Simulation summary

## inverse trirutile Cr2TeO6(110) slab
r2SCAN+U results
ionization potential (IP): 6.92 eV

## BaCaZr2O6 in I4mm
BSE on r2SCAN results
O K-edge XLD: 1.43 Mb
BSE core-exciton binding energy of the first O K-edge peak: 0.2 eV

## tetragonal Li2MgSiSe4 in I-42m
Meep, on r2SCAN+rVV10 with the gap of HSE06 results
wire-grid polarizer extinction ratio at 193 nm: 36.1 dB
wire-grid polarizer transmittance at 193 nm: 25 %

## orthorhombic SrZnGa in Imm2
G0W0 from r2SCAN results
G0W0 quasiparticle lifetime of electrons 2 eV above the Fermi level: 5.4 fs
λ_IMFP of electrons at an energy of 2 eV (G0W0): 2.5 nm
λ_IMFP of electrons at an energy of 5 eV (G0W0): 0.9 nm
quasihole lifetime at 2 eV from one-shot GW: 3.4 fs
inelastic mean free path (IMFP) of 2 eV holes from G₀W₀: 2.2 nm